a single Rh adatom at an A step (with a square microfacet), with Sb in every second site of its edge, of Rh(111); transition-state theory on RPBE with PBEsol's prefactor (remark: the same calculation in r2SCAN+rVV10 missed its lab check on barriers; the adatom is metastable, as it's lower once it enters or rearranges the surface; the added element's arrangement is assumed; the prefactor is assumed, and may be tenfold off; only a scale, as the barrier is under 3 kT); per-path rate constant for interlayer exchange down the step at 25 °C: 1.5e+12 s⁻¹; per-path rate constant for interlayer exchange down the step at 100 °C: 1.5e+12 s⁻¹; per-path rate constant for interlayer exchange down the step at 250 °C: 1.6e+12 s⁻¹; per-path rate constant for interlayer exchange down the step at 400 °C: 1.7e+12 s⁻¹
single Ru atom adsorbed at the B step edge (triangular microfacet) of Ir(111); transition-state theory on PBEsol with r²SCAN+rVV10's prefactor (remark: the same calculation in r2SCAN+rVV10 missed its lab check on barriers; functionals disagree on its spin; the prefactor is assumed, and may be tenfold off); per-path rate constant for interlayer exchange down the step at 25 °C: 370000 s⁻¹; per-path rate constant for interlayer exchange down the step at 100 °C: 8.6e+06 s⁻¹; per-path rate constant for interlayer exchange down the step at 250 °C: 3.1e+08 s⁻¹; per-path rate constant for interlayer exchange down the step at 400 °C: 2.2e+09 s⁻¹
a single Cu adatom at an A step (with a square microfacet), with Sn in every second site of its edge, of Cu(111); transition-state theory on PBEsol with r²SCAN+rVV10's prefactor (remark: the same calculation in r2SCAN+rVV10 missed its lab check on barriers; the adatom is metastable, as it's lower once it enters or rearranges the surface; the added element's arrangement is assumed; the prefactor is assumed, and may be tenfold off); per-path rate constant for interlayer exchange down the step at 25 °C: 1.4e+09 s⁻¹; per-path rate constant for interlayer exchange down the step at 100 °C: 6e+09 s⁻¹; per-path rate constant for interlayer exchange down the step at 250 °C: 3.2e+10 s⁻¹; per-path rate constant for interlayer exchange down the step at 400 °C: 8e+10 s⁻¹
single Mo adatom at a close-packed Mo(110) step with Ag occupying half of the edge sites in alternation; transition-state theory on r²SCAN+rVV10 (remark: this method missed its lab check on barriers; the adatom is metastable, as it's lower once it enters or rearranges the surface; the slab's magnetism may be an artefact; the added element's arrangement is assumed; the prefactor is assumed, and may be tenfold off); per-path rate constant for interlayer exchange down the step at 25 °C: 150000 s⁻¹; per-path rate constant for interlayer exchange down the step at 100 °C: 4e+06 s⁻¹; per-path rate constant for interlayer exchange down the step at 250 °C: 1.7e+08 s⁻¹; per-path rate constant for interlayer exchange down the step at 400 °C: 1.4e+09 s⁻¹
single Ru adatom at a B step (with a triangular microfacet) of fcc Co(111); transition-state theory on r²SCAN+rVV10 with RPBE's prefactor (remark: this method missed its lab check on barriers; the prefactor is assumed, and may be tenfold off); per-path rate constant for interlayer exchange down the step at 25 °C: 4.9e+09 s⁻¹; per-path rate constant for interlayer exchange down the step at 100 °C: 1.6e+10 s⁻¹; per-path rate constant for interlayer exchange down the step at 250 °C: 6.5e+10 s⁻¹
one adsorbed Al atom at an A-type step (square microfacet) of Al(111) with an alternating Al–Ge step edge; transition-state theory on r²SCAN+rVV10 (remark: this method missed its lab check on barriers; the adatom is metastable, as it's lower once it enters or rearranges the surface; the added element's arrangement is assumed; the prefactor is assumed, and may be tenfold off); per-path rate constant for interlayer exchange down the step at 25 °C: 4.7e+09 s⁻¹; per-path rate constant for interlayer exchange down the step at 100 °C: 1.7e+10 s⁻¹; per-path rate constant for interlayer exchange down the step at 250 °C: 7.5e+10 s⁻¹
single Ru adatom at the triangular-microfacet B-type step edge of Ru(0001), Sn-substituted at every third edge site; transition-state theory on RPBE with PBEsol's prefactor (remark: the same calculation in r2SCAN+rVV10 missed its lab check on barriers; functionals disagree on its spin; the added element's arrangement is assumed; the prefactor is assumed, and may be tenfold off); per-path rate constant for interlayer exchange down the step at 25 °C: 1.4e+08 s⁻¹; per-path rate constant for interlayer exchange down the step at 100 °C: 1.1e+09 s⁻¹; per-path rate constant for interlayer exchange down the step at 250 °C: 1.1e+10 s⁻¹; per-path rate constant for interlayer exchange down the step at 400 °C: 4e+10 s⁻¹
single Cu adatom at a square-microfacet (A-type) step on the Pt(111) surface; transition-state theory on r²SCAN+rVV10 with PBEsol's prefactor (remark: this method missed its lab check on barriers; the slab's magnetism may be an artefact; the prefactor is assumed, and may be tenfold off); per-path rate constant for interlayer exchange down the step at 25 °C: 130 s⁻¹; per-path rate constant for interlayer exchange down the step at 100 °C: 15000 s⁻¹; per-path rate constant for interlayer exchange down the step at 250 °C: 3.4e+06 s⁻¹; per-path rate constant for interlayer exchange down the step at 400 °C: 6.9e+07 s⁻¹